Relaxed structures from a DFT study of these cases:
- RuO4 adsorbed on Si(100)-(2×1), with one NH2 and one H on each dimer, and every NH2 on the same side of the row
- the reaction Si-H* + RuO4 → Si-(RuO4·H)* on Si(100)-(2×1), with one NH2 and one H on each dimer, and every NH2 on the same side of the row
- the reaction N-H* + RuO4 → N-RuO3(OH)* on Si(100)-(2×1), with one NH2 and one H on each dimer, and every NH2 on the same side of the row

They can include metastable forms and reference structures, such as a clean host or a free molecule. Learned potentials proposed many of the starting structures, and made any amorphous part.

A slab (H28N4O4RuSi56), relaxed in r2SCAN+rVV10 with the first 32 atoms held:
93
Lattice="10.8715 0 0 0 10.8715 0 0 0 27.5" pbc="T T F"
H 0.806 0.806 6.006
H 6.239 0.804 6
H 1.912 1.912 6.006
H 7.35 1.914 6
H 3.524 3.524 6.006
H 8.957 3.522 6
H 4.63 4.63 6.006
H 10.068 4.632 6
H 0.804 6.239 6
H 6.242 6.242 6.006
H 7.348 7.348 6.006
H 1.914 7.35 6
H 3.522 8.957 6
H 8.959 8.959 6.006
H 4.632 10.068 6
H 10.066 10.066 6.006
Si 0 0 6.928
Si 5.436 0 6.928
Si 2.718 2.718 6.928
Si 8.154 2.718 6.928
Si 0 5.436 6.928
Si 5.436 5.436 6.928
Si 2.718 8.154 6.928
Si 8.154 8.154 6.928
Si 4.077 1.359 8.287
Si 9.513 1.359 8.287
Si 1.359 4.077 8.287
Si 6.795 4.077 8.287
Si 4.077 6.795 8.287
Si 9.513 6.795 8.287
Si 1.359 9.513 8.287
Si 6.795 9.513 8.287
Si 5.456 2.713 9.649
Si 10.87 2.688 9.634
Si 8.128 5.433 9.632
Si 2.69 5.482 9.63
Si 0.044 8.128 9.626
Si 8.145 0.024 9.654
Si 5.39 8.198 9.661
Si 2.763 10.823 9.663
Si 4.086 4.135 10.912
Si 9.573 9.523 10.914
Si 1.37 1.308 10.962
Si 9.438 4.001 10.959
Si 6.75 6.807 10.957
Si 6.777 1.352 11.08
Si 1.387 6.83 11.07
Si 4.005 9.438 11.159
Si 2.74 2.754 12.191
Si 10.811 5.363 12.23
Si 8.196 8.176 12.194
Si 5.376 5.476 12.342
Si 0.044 10.799 12.354
Si 8.144 2.71 12.473
Si 5.425 10.865 12.472
Si 2.651 8.075 12.709
Si 1.237 3.947 13.526
Si 9.393 6.667 13.518
Si 9.613 1.309 13.715
Si 4.097 1.57 13.68
Si 6.752 4.186 13.725
Si 7.026 9.558 13.669
Si 4.386 7.034 13.843
Si 1.614 9.809 13.855
O 2.059 4.997 14.565
O 10.457 7.458 14.554
Ru 1.722 7.129 14.753
Si 7.709 5.934 14.937
Si 2.35 0.829 14.981
Si 0.452 2.285 14.954
Si 5.071 3.217 14.998
Si 6.25 7.839 14.982
Si 8.661 10.514 15.019
O 3.805 6.415 15.364
O 1.022 9.197 15.366
Si 10.287 8.806 15.537
Si 3.394 4.818 15.557
H 5.503 2.667 16.323
H 8.249 5.528 16.277
H 2.733 0.416 16.367
N 7.98 0.216 16.508
N 10.798 2.738 16.555
H 9.95 3.293 16.593
N 5.927 8.377 16.618
H 5.312 9.183 16.662
H 10.094 8.332 16.936
H 8.562 0.809 17.085
H 0.643 3.196 17.108
N 2.859 4.482 17.139
H 7.483 10.408 17.07
H 5.543 7.668 17.231
H 2.274 5.14 17.635
H 3.443 3.948 17.763

A slab (H28N4Si56), relaxed in r2SCAN+rVV10 with the first 32 atoms held:
88
Lattice="10.8715 0 0 0 10.8715 0 0 0 27.5" pbc="T T F"
H 0.806 0.806 6.006
H 6.239 0.804 6
H 1.912 1.912 6.006
H 7.35 1.914 6
H 3.524 3.524 6.006
H 8.957 3.522 6
H 4.63 4.63 6.006
H 10.068 4.632 6
H 0.804 6.239 6
H 6.242 6.242 6.006
H 7.348 7.348 6.006
H 1.914 7.35 6
H 3.522 8.957 6
H 8.959 8.959 6.006
H 4.632 10.068 6
H 10.066 10.066 6.006
Si 0 0 6.928
Si 5.436 0 6.928
Si 2.718 2.718 6.928
Si 8.154 2.718 6.928
Si 0 5.436 6.928
Si 5.436 5.436 6.928
Si 2.718 8.154 6.928
Si 8.154 8.154 6.928
Si 4.077 1.359 8.287
Si 9.513 1.359 8.287
Si 1.359 4.077 8.287
Si 6.795 4.077 8.287
Si 4.077 6.795 8.287
Si 9.513 6.795 8.287
Si 1.359 9.513 8.287
Si 6.795 9.513 8.287
Si 8.131 0.024 9.644
Si 5.458 2.696 9.643
Si 10.848 2.741 9.644
Si 8.176 5.414 9.643
Si 2.695 5.459 9.644
Si 0.023 8.132 9.643
Si 5.413 8.177 9.644
Si 2.74 10.849 9.644
Si 1.358 1.358 10.92
Si 4.077 4.077 10.92
Si 6.793 6.794 10.919
Si 9.512 9.512 10.919
Si 6.794 1.361 11.082
Si 9.512 4.078 11.081
Si 1.36 6.797 11.082
Si 4.077 9.513 11.082
Si 2.721 2.714 12.236
Si 5.436 5.433 12.24
Si 8.156 8.149 12.235
Si 0.002 10.868 12.239
Si 8.16 2.713 12.481
Si 0.006 5.432 12.477
Si 2.725 8.15 12.484
Si 5.441 10.868 12.48
Si 9.576 1.268 13.729
Si 4.008 1.429 13.725
Si 1.422 3.986 13.723
Si 6.728 4.149 13.725
Si 4.142 6.706 13.733
Si 9.445 6.865 13.722
Si 6.86 9.422 13.724
Si 1.29 9.582 13.727
Si 2.209 0.512 14.94
Si 4.931 3.228 14.938
Si 7.65 5.947 14.938
Si 10.364 8.661 14.938
Si 0.479 2.203 14.968
Si 3.196 4.913 14.969
Si 5.92 7.637 14.973
Si 8.634 10.349 14.969
H 2.591 0.133 16.339
H 5.309 2.847 16.337
H 8.034 5.566 16.336
H 10.744 8.278 16.336
N 10.851 2.526 16.607
N 2.702 5.195 16.617
N 5.423 7.961 16.612
N 8.132 10.65 16.612
H 7.276 0.307 16.722
H 9.974 3.019 16.715
H 4.536 8.437 16.717
H 1.835 5.7 16.753
H 8.837 0.168 17.227
H 0.675 2.957 17.205
H 3.407 5.569 17.239
H 6.111 8.415 17.202

A slab (H28N4O4RuSi56), relaxed in r2SCAN+rVV10 with the first 32 atoms held:
93
Lattice="10.8715 0 0 0 10.8715 0 0 0 27.5" pbc="T T F"
H 0.806 0.806 6.006
H 6.239 0.804 6
H 1.912 1.912 6.006
H 7.35 1.914 6
H 3.524 3.524 6.006
H 8.957 3.522 6
H 4.63 4.63 6.006
H 10.068 4.632 6
H 0.804 6.239 6
H 6.242 6.242 6.006
H 7.348 7.348 6.006
H 1.914 7.35 6
H 3.522 8.957 6
H 8.959 8.959 6.006
H 4.632 10.068 6
H 10.066 10.066 6.006
Si 0 0 6.928
Si 5.436 0 6.928
Si 2.718 2.718 6.928
Si 8.154 2.718 6.928
Si 0 5.436 6.928
Si 5.436 5.436 6.928
Si 2.718 8.154 6.928
Si 8.154 8.154 6.928
Si 4.077 1.359 8.287
Si 9.513 1.359 8.287
Si 1.359 4.077 8.287
Si 6.795 4.077 8.287
Si 4.077 6.795 8.287
Si 9.513 6.795 8.287
Si 1.359 9.513 8.287
Si 6.795 9.513 8.287
Si 8.112 0.039 9.636
Si 10.864 2.71 9.624
Si 0.026 8.133 9.641
Si 5.483 8.13 9.612
Si 5.439 2.734 9.667
Si 8.129 5.424 9.67
Si 2.691 5.457 9.652
Si 2.761 10.839 9.651
Si 1.352 1.331 10.939
Si 9.488 9.502 10.876
Si 9.465 4.007 11.007
Si 4.064 4.129 10.977
Si 6.72 6.758 11.033
Si 4.265 9.545 10.998
Si 6.789 1.392 11.084
Si 1.337 6.772 11.096
Si 10.759 0.018 12.22
Si 2.724 2.709 12.24
Si 8.177 8.15 12.226
Si 2.728 8.371 12.208
Si 10.812 5.323 12.386
Si 5.206 5.57 12.449
Si 5.521 0.01 12.524
Si 8.103 2.755 12.511
Si 1.486 9.782 13.441
Si 9.315 6.646 13.603
Si 9.535 1.281 13.74
Si 4.005 1.406 13.716
Si 1.282 3.883 13.666
Si 6.614 4.189 13.745
Si 7.065 9.511 13.752
Ru 1.659 7.516 14.037
Si 4.042 6.974 14.202
O 10.419 7.401 14.614
O 2.137 4.842 14.729
Si 2.218 0.53 14.945
Si 0.439 2.144 14.965
Si 5.05 3.014 15.033
Si 7.526 5.975 14.951
Si 6.023 7.906 15.032
Si 8.825 10.371 15.102
Si 3.416 4.581 15.743
O 4.072 6.07 15.651
O 1.263 8.58 15.843
Si 10.513 8.624 15.764
H 2.601 0.09 16.313
H 5.652 2.405 16.267
H 8.042 5.591 16.307
H 7.243 0.419 16.62
N 10.831 2.509 16.601
N 5.733 8.521 16.616
H 9.982 3.051 16.703
N 8.125 10.793 16.652
H 9.909 8.18 17.055
H 6.486 9 17.094
H 0.697 2.937 17.153
H 5.159 7.981 17.246
H 8.748 0.403 17.29
N 2.824 4.158 17.291
H 2.308 4.855 17.814
H 3.421 3.626 17.906
